DFT-r2SCAN gives He at an interstitial site (He_{i}) in WP2 in No. 36 a change of the cell's net moment with one He atom added of 0.00 μB.

DFT-r2SCAN gives the Zn2Si2SbP3(210) surface in No. 5 a surface energy of 0.84 J/m2.

DFT-r2SCAN gives Ni15PdAl4 in No. 123 a volume of 11.1 Å³/atom.

HSE06+D3 gives InAsS3 in Cmc21 a calculated band gap of 1.39 eV.